Calculated properties

Q: What does r2SCAN give for an O atom (bonded to 2 In and 1 Ga; 2.98 Å from the defect) at an O vacancy (charge 0; the missing O was bonded to 1 In, 1 Ga and 1 Zn; nearest metals Zn at 1.5 Å, Ga at 1.7 Å, In at 2.5 Å, In at 3.1 Å and Ga at 3.4 Å) in amorphous InGaZnO_x (In/Ga/Zn molar ratio 3/2/1) (remark: not checked against measurements; a learned potential made the glass; with the core hole its sign may differ)?
A: The initial-state O 1s binding energy relative to the average for oxygen in the defect-free film is 0.27 eV and the initial-state O 1s core-level shift (CLS) from the same atom's binding energy in the pristine structure is -0.08 eV.

Task: estimate the PBEsol result for oxygen diffusion along the Σ11 (113)[1-10] symmetric tilt grain boundary in face-centered cubic silver (remark: the same calculation in r2SCAN missed its lab check).
Answer: migration activation energy Em of the O interstitial along [1-10] 0.81 eV and migration activation energy Em of the O interstitial along [33-2] 0.86 eV

Task: estimate the RPBE result for ZrSi2 (space group Cmcm) (C49 structure, axes c < a < b, in shear on (100) along [001], other stresses relaxed) (remark: the same calculation in r2SCAN missed its lab check; in r2SCAN an instability sets in before the peak).
Answer: theoretical strength in shear τth (first local maximum of the Cauchy stress) 16.7 GPa

Task: estimate the DD-RSH-CAM result for W on Zn's site in zinc-blende ZnS (space group F-43m) (remark: spin-orbit coupling matters here, and is left out; less sure for a partly filled d or f shell; a charge may not be stable).
Answer: (2+/3+) level relative to the valence band maximum 0.13 eV and (2+/3+) level's depth below the conduction band minimum 3.96 eV

Task: estimate the binary-encounter-Bethe (BEB) theory on G0W0 levels//ωB97X-D3(BJ) result for gaseous SiH2F (name: fluorosilyl radical) (remark: this method missed its lab check).
Answer: peak total electron-impact ionisation cross-section 4.94 Å²

Q: What does r2SCAN+rVV10 give for the reaction P=O + H2 → P(H)-OH of one molecule with one P=O bond in Si32P4O74 model of phosphosilicate glass with one phosphorus atom per eight silicon atoms (at one 1.45 Å bond picked as typical, with the attacked P bonded to O at 1.45, O at 1.57, O at 1.57 and O at 1.58 Å, and the double bond's O to 1 P, in the product) (remark: the glass is a bond-switching model)?
A: The Bader charge on the attacked P atom is 3.58 e, the q_Bader(double-bond O) is -1.38 e, the Bader charge on the attacking H atom of the molecule is -0.54 e and the Bader charge on the transferred H atom is 0.65 e.

Q: What does PBEsol give for Zr diffusing along the (10-11)[1-210] STGB of hcp Ru (remark: the same calculation in r2SCAN missed its lab check)?
A: The relative energy of substitutional Zr, referenced to the most stable Zr state there is 0.00 eV and the ΔE(Zr_Ru–V_Ru) vs. the lowest-energy Zr configuration there is 1.75 eV.

Q: What does HSE06 give for substitutional Ta at the W site in a freestanding 2H-WS2 monolayer under a tensile biaxial strain of 4% (remark: such sites, shapes and spins missed their lab check)?
A: The N_↑ − N_↓ (q = +1) is 0.0 μB, the d_min(Ta–S) in charge state +1 is 2.47 Å, the Bader (QTAIM) charge of the Ta atom, q = +1 is 1.92 e, the N_↑ − N_↓ (q = 0) is 1 μB, the d_min(Ta–S) in charge state 0 is 2.47 Å and the Bader (QTAIM) charge of the Ta atom, q = 0 is 1.91 e.

Q: What does r2SCAN+rVV10//rev-vdW-DF2 give for cyclo[CCHCHCHCHCH] adsorbed on Ru/Si-terminated CsCl-type RuSi(110) precovered with 14.4 Si per nm² (A = 0.97 nm²) (remark: the same calculation in rev-vdW-DF2 missed its lab check on clean surfaces; the surface itself rearranges)?
A: The reaction energy of formation from gaseous CH4 and gaseous H2 is 6.98 eV and the ΔE_ads relative to the clean surface (positive = weaker adsorption) is -0.04 eV.

Task: estimate the LAK + Landauer transport result for the Σ85 (760)[001] symmetric tilt grain boundary in fcc Rh (remark: the same calculation in r2SCAN missed its lab check; a lower structure may exist; may depend on the cell's size).
Answer: Sharvin-corrected specific resistance 0.110 fΩ m², 1 − T̄ (T̄ = mean electron transmission probability) 20.6 % and ballistic Landauer conductance per unit area 1.865 ×10¹⁵ S/m²

Q: What does rev-vdW-DF2//r2SCAN+rVV10 give for the reaction NH2N(CH3)2(g) → NH2* + N(CH3)2* (dissociative adsorption; NH2 goes to the N rest atom and N(CH3)2 to the Al adatom) at an adatom and the nearest rest atom (bare Al and bare N) on Al-adatom-stabilized clean AlN(000-1)-(2×2) surface (surface supercell of 1.00 nm²) (remark: not checked against measurements; a state may be no true minimum)?
A: The overall reaction energy, from the separated reactants to the product is -2.41 eV.

Q: What does r2SCAN ΔSCF on r2SCAN+rVV10 geometries give for a C atom (in C4H10AlO; bonded to H, O and 2 C) of the adsorbed product of the step AlMe2(OiPr) → AlMe(OiPr)* + Me* on clean Ge(100)-p(2×2) with buckled dimers (θ = 0.78 nm⁻²) (remark: not checked against measurements; the product may have lower forms)?
A: The initial-state part of the C 1s shift (relative to C bonded to H, O and 2 C in gaseous AlMe2(OiPr)) is 1.60 eV.

Q: What does HSE06 give for hydrogen at an interstitial site complexed with hafnium-site tantalum (H_i–Ta_Hf) in monoclinic HfO2 (charge +1, spin 1/2, about C1 symmetry, nucleus: O with 1 H at 1.91 Å, 1 Ta at 2.06 Å and 2 Hf at 2.08 to 2.14 Å, 2.06 Å from the atom with the most spin) (remark: this charge is never the stable one)?
A: The smallest-magnitude principal value of the ¹⁷O hyperfine tensor is -4.29 MHz, the ¹⁷O A-tensor eigenvalue of intermediate magnitude is 6.59 MHz, the principal component of A(¹⁷O) with the largest absolute value is 8.32 MHz and the core contribution to the ¹⁷O Fermi contact term is 1.19 MHz.

Task: estimate the ωB97M-V//ωB97X-D3(BJ) result for gaseous VCl2(NHtBu) (name: (tert-butylamido)dichlorovanadium) (remark: not checked against measurements).
Answer: adiabatic ionization potential 8.13 eV

Task: estimate the HSE06 result for H interstitial near the amorphous La2O3/amorphous HfO2 interface (on the a-La2O3 side, 1.2 Å from interface 1, bonds: 1 O at charge +1, 3 La at charge -1) (remark: one site in one model; a metastable level; includes a wider rearrangement of the stack; the H stays a proton, with its electrons on the stack's own atoms; not converged with the cell's size; this method missed its lab check).
Answer: Et − Ev (+1/0), a-La2O3 4.11 eV, trap level (+1/0) below EC of a-La2O3 0.62 eV, Et − Ev (+1/0), a-HfO2 4.80 eV, trap level (+1/0) below EC of a-HfO2 0.76 eV, Et − Ev (0/-1), a-La2O3 1.92 eV and trap level (0/-1) below EC of a-La2O3 2.80 eV

Task: estimate the r2SCAN+rVV10//rev-vdW-DF2 result for the reaction AlH2(CH3)* → AlH(CH3)* + H* on Al-terminated Ni2Al3(10-11) (remark: the same calculation in rev-vdW-DF2 missed its lab check).
Answer: ETS − EIS, with the adsorbed reactant as initial state 0.36 eV and ETS relative to the gas-phase reactant -2.25 eV